Simulation summary

[r²SCAN] SrFe2Al9 [No. 191]: maximum sphere-projected spin moment = 1.11 μ_B
[r²SCAN+rVV10] Cs2ScGaTe4 [No. 70]: principal EFG component Vzz at the Cs site = 5.19 ×10²¹ V/m², EFG asymmetry parameter η at the Cs site = 0.39, size of the Cs NMR quadrupolar coupling CQ = 0.431 MHz, highest pure quadrupole resonance frequency of cesium = 0.091 MHz, principal EFG component Vzz at the Sc site = 0.46 ×10²¹ V/m², EFG asymmetry parameter η at the Sc site = 0.74